crystal & symmetry & system & theory & remark & isotropic hyperfine coupling constant of ¹⁷⁷Hf [MHz] & b(¹⁷⁷Hf) in A∥ = a + 2b [MHz] \\
\hline
orthorhombic HfO₂ & Pca2₁ & V(O), charge +1, spin 1/2, on the O site with 3 Hf at a mean 2.10 Å, about C1 symmetry, nucleus: Hf with 6 O at 2.10 to 2.20 Å, with the most spin & PBEsol on HSE06 geometries & hardly checked against measurements for such a metal; the electron may be partly the host's own; the orbital term is left out, and may be large; the isotropic part lacks core polarization & 195 & 13.4 \\